DD-r2SCAN gives the V_C–N_C center in carbon (Fd-3m, #227) (total magnetic moment 0 μB for q = +1 and 1 μB for q = 0) (remark: may be a broken-symmetry spin state; such barriers missed their lab check, and real ones can be far lower) a Marcus capture barrier (hole capture at charge 0) of 0.80 eV. HISS gives the V_Ga–F_O center in beta-gallium sesquioxide (4 O around the Ga site (mean 1.84 Å) and 3 Ga around the O site (mean 1.91 Å), M = 3 μ_B for charge +1, 2 μ_B for charge 0, charge +1 in its metastable form) (remark: the carrier changes its orbital on the way; such barriers missed their lab check, and real ones can be far lower) a Marcus capture barrier (electron capture at charge +1) of 1.31 eV. DD-r2SCAN gives the F_i–Si_C center in 4H-carborundum (at the k site of C, total magnetic moment 0 μ_B for q = +3 and 1 μ_B for q = +2) (remark: one charge is never the lowest (negative U); from an extrapolated curve; such barriers missed their lab check, and real ones can be far lower) a Marcus capture barrier (electron capture at charge +3) of 0.14 eV and a Marcus capture barrier (hole capture at charge +2) of 0.03 eV. HSE06 gives the point defect V_Hf in ordered Hf0.5Zr0.5O2 (Pc, #7) (total magnetization (μB): 0 for q = -2, 1 for q = -3, metastable minimum for q = -3) (remark: a lower electronic state was found; one charge is never the lowest (negative U); one vibration describes it poorly; the host also self-traps holes; from an extrapolated curve; such barriers missed their lab check, and real ones can be far lower) a Marcus capture barrier (hole capture at charge -3) of 0.15 eV. DD-r2SCAN predicts that Ni on Ti's site in rutile TiO2 (P42/mnm) (net spin 1 μB at charge +1 and 0 μB at charge 0) (remark: one charge is never the lowest (negative U); the spin is unsure; the same atoms are lower as another defect; depends on the cell's size; from an extrapolated curve; such barriers missed their lab check, and real ones can be far lower) has a Marcus capture barrier (electron capture at charge +1) of 0.88 eV. HSE06 predicts that the H_i–Se_As center in zinc-blende gallium monoarsenide (F-43m, #216) (total magnetization (μB): 0 for q = +2, 1 for q = +1, metastable minimum for q = +1) (remark: one charge is never the lowest (negative U); the pair isn't bound at some charges; such barriers missed their lab check, and real ones can be far lower) has a Marcus capture barrier (electron capture at charge +2) of 0.00 eV, a classical capture barrier from the configuration-coordinate curves (hole capture at charge +1) of 0.29 eV and a Marcus capture barrier (hole capture at charge +1) of 0.29 eV. r2SCAN gives the point defect C_O in bixbyite diindium trioxide (Ia-3, #206) (total magnetic moment 0 μB for q = +6 and 1 μB for q = +5) (remark: it has rearranged away from the named sites; one charge is never the lowest (negative U); an unsure charge correction; from an extrapolated curve; such barriers missed their lab check, and real ones can be far lower) a Marcus capture barrier (electron capture at charge +6) of 0.25 eV. HSE06 gives the C_i–Al_Si center in c-elemental silicon (total magnetization (μB): 0 for q = +1, 1 for q = 0, metastable minimum for q = 0) (remark: it has rearranged away from the named sites; the same atoms are lower as another defect; such barriers missed their lab check, and real ones can be far lower) a Marcus capture barrier (electron capture at charge +1) of 1.33 eV and a Marcus capture barrier (hole capture at charge 0) of 1.38 eV. HISS gives the point defect Bi_La in A-lanthanum sesquioxide (total magnetization (μB): 0 for q = 0, 1 for q = -1, metastable minimum for q = 0) (remark: one charge is never the lowest (negative U); the host also self-traps holes; from an extrapolated curve; such barriers missed their lab check, and real ones can be far lower) a Marcus capture barrier (hole capture at charge -1) of 1.34 eV. DD-r2SCAN gives the F_i–C_Si center in alpha-quartz silicon(IV) oxide (P3_221, #154) (total magnetic moment 0 μB for q = +1 and 1 μB for q = 0) (remark: the same atoms are lower as another defect; a lower electronic state was found; it has rearranged away from the named sites; such barriers missed their lab check, and real ones can be far lower) a Marcus capture barrier (electron capture at charge +1) of 0.08 eV and a Marcus capture barrier (hole capture at charge 0) of 0.01 eV. r2SCAN predicts that the point defect Ni_i in baddeleyite-type hafnium(IV) oxide (total magnetic moment 0 μB for q = +2 and 1 μB for q = +1) (remark: such barriers missed their lab check, and real ones can be far lower) has a Marcus capture barrier (electron capture at charge +2) of 0.37 eV. r2SCAN gives the point defect Pd_Ga in CuAu-I ordered In0.5Ga0.5As (P-4m2, #115) (total magnetic moment 0 μB for q = +1 and 1 μB for q = 0) (remark: such barriers missed their lab check, and real ones can be far lower) a Marcus capture barrier (electron capture at charge +1) of 0.31 eV, a classical capture barrier from the configuration-coordinate curves (hole capture at charge 0) of 0.00 eV and a Marcus capture barrier (hole capture at charge 0) of 0.00 eV. r2SCAN gives the point defect Bi_Si in sinoite (disilicon dinitride oxide) (total magnetic moment 1 μB for q = 0 and 0 μB for q = -1) (remark: other motions may carry the capture; such barriers missed their lab check, and real ones can be far lower) a Marcus capture barrier (electron capture at charge 0) of 1.88 eV. r2SCAN predicts that the point defect Cu_Ti in tetragonal strontium titanium trioxide (total magnetic moment 1 μB for q = +2 and 0 μB for q = +1) (remark: depends on the cell's size; may include a distortion of the host itself; from an extrapolated curve; such barriers missed their lab check, and real ones can be far lower) has a Marcus capture barrier (electron capture at charge +2) of 0.60 eV, a classical capture barrier from the configuration-coordinate curves (hole capture at charge +1) of 0.16 eV and a Marcus capture barrier (hole capture at charge +1) of 0.17 eV. HISS predicts that the point defect Ni_Zr in monoclinic zirconium(IV) oxide (P2_1/c, #14) (total magnetic moment 2 μB for q = 0 and 1 μB for q = -1) (remark: the same atoms are lower as another defect; a lower electronic state was found; such barriers missed their lab check, and real ones can be far lower) has a Marcus capture barrier (electron capture at charge 0) of 1.50 eV. DD-r2SCAN predicts that the F_i–Si_Ga center in indium gallium zinc oxide (P2/m, #10) (cation-ordered structure, total magnetic moment 2 μB for q = +2 and 1 μB for q = +1) (remark: the same atoms are lower as another defect; the pair isn't bound at some charges; such barriers missed their lab check, and real ones can be far lower) has a Marcus capture barrier (electron capture at charge +2) of 0.79 eV, a classical capture barrier from the configuration-coordinate curves (hole capture at charge +1) of 0.04 eV and a Marcus capture barrier (hole capture at charge +1) of 0.05 eV.